strontium copper bismuth selenide SrCuBiSe3 (P21/m) | GGA-PBEsol (remark: doubtful) | harmonic average of the effective mass of holes over crystal directions 1.156 m_0
Cs2HOCl, (010) film, about 9 Å thick (on the ordered crystal's own axes), with Tl for the outermost Cs | HISS | theoretical minimum direct energy gap 5.084 eV
Ta-W compound Ta3W2 (I4/mmm), H_i[0] center, 25-atom host supercell, W-rich regime | r²SCAN | formation energy -0.4 eV
barium calcium oxide Ba2CaO3 (Immm) | r²SCAN | G_VRH 43.31 GPa | isotropic Young's modulus in the Voigt–Reuss–Hill (VRH) scheme 110.3 GPa | ν (Hill average) 0.274 | longitudinal sound speed in the polycrystalline material 5.093 km s⁻¹ | S-wave velocity of the polycrystalline material 2.841 km s⁻¹ | elastic-constant Debye temperature T_D 354.7 K
zirconium cobalt phosphide ZrCo2P2 (I4/mmm), (100) surface plane, 5.5 Å thick layer | r²SCAN | density of states within about 0.2 eV of the Fermi energy 0.637 states/eV per atom | spin polarization around the Fermi energy 13.96 % | largest on-site spin moment 0.391 μB
Zr-Cu-Sn compound ZrCu2Sn (P63/mmc), (10-10) surface plane, 3.7 Å thick layer | GGA-PBEsol | electron work function 3.8 eV
strontium palladium zinc germanide SrPdZnGe2 (I-4m2) | MACE-MPA-0 (machine-learned potential) | mean atomic volume 20 A^3/atom
magnesium titanium tantalum oxide MgTiTa2O8 (C2), V_Ta[0] center (8-fold site), periodic cell with 48 atoms | HSE | mean outward relaxation of the nearest neighbours around the defect 0.311 angstrom | maximum atomic displacement in the host lattice 0.700 angstrom